| Compound | Functional | Remark | Harmonic heat capacity (500 K) [J/(g K)] | Harmonic heat capacity (600 K) [J/(g K)] |
|---|---|---|---|---|
| amorphous Si19B17C64 (2.982 g/cc) | r2SCAN+rVV10 | a learned potential made the glass | 1.17 | 1.29 |
| amorphous (ZrO2)0.61(HfO2)0.39 | r2SCAN+rVV10 | a learned potential made the glass | 0.425 | 0.439 |